DFT results

SnGe12C3 (space group Pm) / DFT-r2SCAN / mean distance between the carbon site and the 4 closest atoms: 2.113 angstrom